First-principles data

crystal  symmetry  functional  result  measured
B1 neodymium phosphide  -  r²SCAN+rVV10  ρ 5.69 g/cm³; signed distance to the hull of all other phases (positive above) -246 meV per atom; DOS at EF 0.08 per eV per atom  density = 5.94 g/cm³ (X-ray)
vacancy-ordered double perovskite cesium hexabromotellurate  Fm3̄m  PBE  ρ 3.98 g/cm³; signed distance to the hull of all other phases (positive above) -92 meV per atom; E_coh 2.46 eV atom⁻¹  -
Al(SeO₃)Br·6H₂O  R3  r²SCAN+rVV10  ρ 2.55 g/cm³; signed distance to the hull of all other phases (positive above) 37 meV per atom; E_coh 3.78 eV atom⁻¹  -
VIrBe  Pnma  r2SCAN  ρ 11.91 g/cm³; signed distance to the hull of all other phases (positive above) 79 meV per atom; E_coh 5.72 eV atom⁻¹; DOS at EF 0.55 per eV per atom  -
potassium cyanide  P4mm  r2SCAN  ρ 1.82 g/cm³; signed distance to the hull of all other phases (positive above) 167 meV per atom; E_coh 4.75 eV atom⁻¹  KCN (Fm-3m): density = 1520 kg/m³, or 1.52 g/cm³ (289 K)
rhombohedral aluminum trifluoride  -  r2SCAN  ρ 3.22 g/cm³; signed distance to the hull of all other phases (positive above) -3820 meV per atom  density = 3.07 g/cm³ (288 to 298 K)
HgCo₂O₄  Fd3̄m  r2SCAN  ρ 8.53 g/cm³; signed distance to the hull of all other phases (positive above) 39 meV per atom; E_coh 4.06 eV atom⁻¹  -
BaF2  P63/mmc  PBE  ρ 5.49 g/cm³; signed distance to the hull of all other phases (positive above) 137 meV per atom; E_coh 5.16 eV atom⁻¹  BaF2 (Fm-3m): density = 4.89 g/cm³ (undoped); BaF2 (fluorite, Fm-3m): cohesive energy = 5.29 eV per atom
TiTaNb  Fmm2  r2SCAN  ρ 10.02 g/cm³; signed distance to the hull of all other phases (positive above) 46 meV per atom; E_coh 6.32 eV atom⁻¹; DOS at EF 1.39 per eV per atom  -
Tl₃SbSe₃  R3m  optB86b-vdW  ρ 7.62 g/cm³  -
TaVCN  R3m  r2SCAN  ρ 10.72 g/cm³; signed distance to the hull of all other phases (positive above) 138 meV per atom; E_coh 7.14 eV atom⁻¹; DOS at EF 0.43 per eV per atom  -
RbLaIrO6  F-43m  PBE  ρ 5.43 g/cm³; signed distance to the hull of all other phases (positive above) 75 meV per atom; E_coh 4.92 eV atom⁻¹; DOS at EF 0.51 per eV per atom  -
Cs₂TlGaH₆  Fm3̄m  r2SCAN  ρ 5.33 g/cm³; signed distance to the hull of all other phases (positive above) 115 meV per atom; E_coh 2.14 eV atom⁻¹  -
NiMn₂F₆  R3  r²SCAN+U  ρ 3.93 g/cm³  -
Ba3La2Cu4O10  I4mm  PBEsol  ρ 6.65 g/cm³; DOS at EF 0.38 per eV per atom  -
CuScS₂  P3m1  r2SCAN  ρ 3.91 g/cm³; signed distance to the hull of all other phases (positive above) 23 meV per atom; E_coh 4.93 eV atom⁻¹  -